Computed values

With SevenNet-0 (machine-learned potential), we obtain for Sr2Bi2O7 [Imma] a frequency of the lowest Γ-point optical mode (negative values denote imaginary frequencies) of 53.32 cm-1.
Calculations on Ru3Ga [Fm-3m] (at the lattice parameters of Fe3Ga) with HSE06 hybrid DFT (remark: without LO-TO splitting) yield a highest Γ-point phonon frequency of 255 cm-1.